Calculated properties

Ba2IrPtIn4 (space group Amm2) (-1% uniaxial strain along [010]) was studied in DFT (PBEsol), where its energy difference ΔE with respect to the unstrained lattice equals 0.607 meV atom⁻¹ and its uniaxial tensile stress (negative in compression) equals -0.656 GPa.
Within SevenNet-0 (machine-learned potential), calcite-type ferric borate (ε_[0001] = -1%, uniaxial) is found to have an energy difference ΔE with respect to the unstrained lattice of 0.440 meV atom⁻¹ and a uniaxial tensile stress (negative in compression) of -1.513 GPa.
Within r2SCAN meta-GGA, PtAuAg₂ (space group R3̄m) (ε_[0001] = +2.4%, uniaxial) (remark: doubtful) is found to have an energy difference ΔE with respect to the unstrained lattice of 4.043 meV atom⁻¹.
Y7Ni2TeSe (space group Imm2) (+1% uniaxial strain along [001]) was studied in HSE06 hybrid DFT, where its energy difference ΔE with respect to the unstrained lattice equals 0.579 meV atom⁻¹ and its uniaxial tensile stress (negative in compression) equals 0.672 GPa.
alpha-tungstic oxide (space group P4/nmm) (under +2.25% shear between [100] and [001]) was studied in r2SCAN meta-GGA, where its energy difference ΔE with respect to the unstrained lattice equals 1.404 meV atom⁻¹ and its shear component of the stress tensor equals 1.399 GPa.
MnNi5Fe2 (space group I4/mmm) (-2% biaxial strain in the (001) plane) was studied in MEAM (force field), where its energy difference ΔE with respect to the unstrained lattice equals 9.253 meV atom⁻¹ and its avg. in-plane stress (+ = tension) equals -6.674 GPa.
Sc3InN4 (space group Pm-3m) (+2% biaxial strain in the (001) plane, other dimensions held) was studied in PET-OMat-S (machine-learned potential), where its energy difference ΔE with respect to the unstrained lattice equals 12.31 meV atom⁻¹ and its avg. in-plane stress (+ = tension) equals 7.832 GPa.
H3GaNF3 (space group Aem2) (+0.75% biaxial strain in the (010) plane) was studied in WC, where its energy difference ΔE with respect to the unstrained lattice equals 0.264 meV atom⁻¹ and its avg. in-plane stress (+ = tension) equals 0.590 GPa.
In₃Ga₅Sb₅As₃ (space group Pmm2) (under biaxial strain of +1.5% in the (100) plane) was studied in vdW-DF2, where its energy difference ΔE with respect to the unstrained lattice equals 3.266 meV atom⁻¹ and its avg. in-plane stress (+ = tension) equals 1.051 GPa.
zincblende zinc(II) selenide (under +1.2% shear between [110] and [001]) was studied in r2SCAN meta-GGA, where its energy difference ΔE with respect to the unstrained lattice equals 0.417 meV atom⁻¹ and its shear component of the stress tensor equals 0.490 GPa.
Within DFT (PBEsol), Cs₂Sr₂PAs (space group P4mm) (under biaxial strain of -1.5% in the (001) plane) is found to have an energy difference ΔE with respect to the unstrained lattice of 1.955 meV atom⁻¹ and an avg. in-plane stress (+ = tension) of -0.523 GPa.
Sc₂Al₃BN₆ (space group R3) (+3% (0001) biaxial strain, out-of-plane dimension fixed) was studied in r2SCAN meta-GGA, where its energy difference ΔE with respect to the unstrained lattice equals -18.90 meV atom⁻¹ and its avg. in-plane stress (+ = tension) equals 8.726 GPa.
Within PET-OMat-S (machine-learned potential), WCu₅ (space group Amm2) (under biaxial strain of -4.5% in the (100) plane) is found to have an energy difference ΔE with respect to the unstrained lattice of 62.74 meV atom⁻¹ and an avg. in-plane stress (+ = tension) of -19.83 GPa.
Within PET-MAD-S 1.6 (machine-learned potential), vanadium tetraphosphide (space group C2/c) (under biaxial strain of +1.5% in the (100) plane) is found to have an energy difference ΔE with respect to the unstrained lattice of 4.563 meV atom⁻¹ and an avg. in-plane stress (+ = tension) of 3.064 GPa.
RbVBr₆ (space group F4̄3m) (+4.5% strain along the [001] axis, no transverse cell relaxation) was studied in PET-OMat-S+D3(BJ) (machine-learned potential), where its energy difference ΔE with respect to the unstrained lattice equals 2.602 meV atom⁻¹ and its uniaxial tensile stress (negative in compression) equals 0.507 GPa.
Within r2SCAN meta-GGA, SrLaCuS₃ (space group Cmcm) (ε_[010] = -0.8%, uniaxial) is found to have an energy difference ΔE with respect to the unstrained lattice of 0.289 meV atom⁻¹ and a uniaxial tensile stress (negative in compression) of -0.417 GPa.
Within SOGGA11, Zr₂AgNi₃In₂ (space group P4̄m2) (ε_[001] = -3%, uniaxial) (remark: doubtful) is found to have an energy difference ΔE with respect to the unstrained lattice of 2.726 meV atom⁻¹.
Within MACE-MPA-0+D3(BJ) (machine-learned potential), CuNbO3 (space group P21/c) (-1% biaxial strain in the (001) plane) is found to have an energy difference ΔE with respect to the unstrained lattice of 1.646 meV atom⁻¹ and an avg. in-plane stress (+ = tension) of -2.321 GPa.
Within PET-MAD-S 1.6 (machine-learned potential), K₃AsP₂ (space group C2/c) (ε_[100] = +1.6%, uniaxial) is found to have an energy difference ΔE with respect to the unstrained lattice of 0.353 meV atom⁻¹ and a uniaxial tensile stress (negative in compression) of 0.202 GPa.
Within MEAM (force field), Pt₇Ni₅ (space group Pmm2) (under biaxial strain of +2% in the (010) plane) is found to have an energy difference ΔE with respect to the unstrained lattice of 9.639 meV atom⁻¹ and an avg. in-plane stress (+ = tension) of 5.713 GPa.
Within EAM (force field), Au₈Ag₃ (space group C2/m) (+3% (001) biaxial strain, out-of-plane dimension fixed) is found to have an energy difference ΔE with respect to the unstrained lattice of 26.80 meV atom⁻¹ and an avg. in-plane stress (+ = tension) of 7.694 GPa.
Zn2OCl2 (space group Fddd) (+0.5% uniaxial strain along [001]) was studied in r2SCAN meta-GGA, where its energy difference ΔE with respect to the unstrained lattice equals 0.157 meV atom⁻¹ and its uniaxial tensile stress (negative in compression) equals 0.480 GPa.
Within r2SCAN meta-GGA, lead(IV) oxide (space group Pnma) (under biaxial strain of +0.75% in the (010) plane) is found to have an energy difference ΔE with respect to the unstrained lattice of 0.673 meV atom⁻¹ and an avg. in-plane stress (+ = tension) of 1.372 GPa.
Y₄Zn₃Ga (space group R3̄m) (+3.6% strain along the [11̄00] axis, no transverse cell relaxation) was studied in PET-OMat-S (machine-learned potential), where its energy difference ΔE with respect to the unstrained lattice equals 9.500 meV atom⁻¹ and its uniaxial tensile stress (negative in compression) equals 3.533 GPa.
Within SevenNet-l3i5+D3(BJ) (machine-learned potential), SnTeS4 (space group P-1) (+0.5% biaxial strain in the (100) plane) is found to have an energy difference ΔE with respect to the unstrained lattice of 0.218 meV atom⁻¹ and an avg. in-plane stress (+ = tension) of 0.298 GPa.
Within r2SCAN+D3(BJ), LiO2Br (space group P42/ncm) (+2.4% biaxial strain in the (001) plane, other dimensions held) is found to have an energy difference ΔE with respect to the unstrained lattice of 3.058 meV atom⁻¹ and an avg. in-plane stress (+ = tension) of 1.843 GPa.
Within DFT (PBEsol), niobium arsenide (space group I4₁md) (under +3.38% shear between [001] and [110]) is found to have an energy difference ΔE with respect to the unstrained lattice of 4.780 meV atom⁻¹ and a shear component of the stress tensor of 2.917 GPa.
Within MACE-MPA-0 (machine-learned potential), NbTa₃Co₇Cu (space group P3m1) (under +1.5% shear between [11̄00] and [0001]) is found to have an energy difference ΔE with respect to the unstrained lattice of 0.369 meV atom⁻¹ and a shear component of the stress tensor of 0.615 GPa.
Within SCAN+rVV10, NaSrSb (space group P6₃/mmc) (+1% strain along the [11̄00] axis, no transverse cell relaxation) is found to have an energy difference ΔE with respect to the unstrained lattice of 0.477 meV atom⁻¹ and a uniaxial tensile stress (negative in compression) of 0.513 GPa.
HfZrAg₈ (space group C2/m) (ε_[100] = +3.6%, uniaxial) was studied in r2SCAN meta-GGA (remark: doubtful), where its energy difference ΔE with respect to the unstrained lattice equals 6.078 meV atom⁻¹.
Zn3V2O8 (space group R-3m) (-2% biaxial strain in the (0001) plane) was studied in r2SCAN meta-GGA, where its energy difference ΔE with respect to the unstrained lattice equals 6.285 meV atom⁻¹ and its avg. in-plane stress (+ = tension) equals -4.682 GPa.
Ta₂Co₂Al (space group P4/mbm) (under biaxial strain of -1.5% in the (001) plane) was studied in DFT-LDA (remark: doubtful), where its energy difference ΔE with respect to the unstrained lattice equals 5.723 meV atom⁻¹.